Simulation summary

r²SCAN predicts that an O atom (neighbours Ga at 1.83 Å (which has 4 O), Zn at 1.89 Å (4 O), Zn at 1.91 Å (4 O); 2.87 Å from the defect) at an O vacancy (charge +1; the missing O was bonded to 2 Ga and 2 Zn; nearest metals Zn at 1.4 Å, Ga at 1.8 Å, Zn at 2.3 Å, Ga at 2.3 Å and Ga at 3.4 Å) in a-In–Ga–Zn–O with cation ratio In:Ga:Zn = 1:3:2 (remark: a learned potential made the glass; this form is never the stable one in HSE06) has a site-projected s spin magnetisation (PAW sphere) of 0.004 electrons and an on-site p spin magnetisation within the PAW radius of 0.062 electrons.